Simulation summary

Calculations on AlTi<sub>7</sub> in P4/mmm with PBEsol yield a resistivity from phonons at 300 K (in the basal plane) of 77.88 μΩ cm, a resistivity from phonons at 300 K (along c) of 146.4 μΩ cm, an electron-phonon coupling constant λ of 0.673 and an electrons' mean free path at 300 K of 1.613 nm.
With PET-OMat-S (machine-learned potential), we obtain for Hf<sub>2</sub>Ir<sub>6</sub>Pt<sub>3</sub>Zr in C2/m a volume of 16 Å³ per atom.
Calculations on NiPt<sub>2</sub>Ta in I4/mmm with PBEsol yield a formation energy of -0.7 eV per atom.
Calculations on ordered Al<sub>0.25</sub>In<sub>0.75</sub>S<sub>2</sub> in Cm with r2SCAN+D3(BJ) yield a mean distance from the S site to its first shell of neighbours of 2.398 Å.
Calculations on CNi<sub>3</sub>Pd in Pm-3m with PBEsol+DMFT yield a calculated band gap of 0.0 eV.
With AM05, we obtain for Sr<sub>2</sub>Y in R-3m a density of states within about 0.2 eV of the Fermi level of 1.999 states/eV per atom and a mean Fermi velocity of 1.552 10⁵ m/s.
With PBEsol, we obtain for Cu<sub>2</sub>Se<sub>5</sub>Y<sub>2</sub>Zn in Cm (remark: without LO-TO splitting) a highest zone-center phonon of 249 cm⁻¹.
Calculations on chalcopyrite CuGaTe2 in I-42d (+1% uniaxial strain along [100]) with SCAN yield a calculated smallest direct gap of 0.453 eV. In experiments on unstrained CuGaTe2 (chalcopyrite, I-42d), the band gap is 1.23 eV.
With vdW-DF3-opt2, we obtain for AlIn5P6 in P-31m a formation energy of 0.0 eV per atom.
With r2SCAN+D3(BJ), we obtain for AuF<sub>4</sub>Rh in Cmmm (on the lattice of AgRhF4) a lowest optical phonon at the zone centre (negative if imaginary) of -111.2 cm⁻¹.
Calculations on C<sub>3</sub>Si<sub>2</sub>Ti in Pmm2 with HSE06 yield a volume of 11 Å³ per atom.
With HSE06, we obtain for ordered In<sub>0.2</sub>Al<sub>0.8</sub>As<sub>0.4</sub>Sb<sub>0.6</sub> in Cm a lowest optical phonon at the zone centre (negative if imaginary) of 46.68 cm⁻¹.
With HSE06, we obtain for Nb<sub>2</sub>Ta<sub>3</sub>W in Cmmm a lowest optical phonon at the zone centre (negative if imaginary) of 102.8 cm⁻¹.
Calculations on Hf<sub>2</sub>Si<sub>2</sub>TaZr in Fmm2 with PBEsol yield a volume of 18 Å³ per atom.
With LDA, we obtain for CoInSn<sub>4</sub> in P4/mmm a density of states within about 0.2 eV of the Fermi level of 0.608 states/eV per atom.
With HSE06+D3, we obtain for BrIPb in R-3m (remark: without LO-TO splitting) a highest zone-center phonon of 132 cm⁻¹.